DFT results

Au3InSb2 [I4/mmm], (110) surface, 8.4 Å film by SOGGA -> work function Φ 4.38 eV
Pd8Au3, (100) thin film, about 8 Å thick ({510} on the underlying cubic axes) by PBEsol -> work function Φ 5.13 eV